Computed values

Crystal  System  Theory  Remark  Charge state of lowest formation energy over the whole Si band gap [e]
oxygen vacancy (V_O) in the vicinity of the SiO2/Si(111) interface  1.0 Å from interface 2 in a-SiO2, coordinated by 2 Si  TASK  one site in one model; shallow levels aren't counted  0.00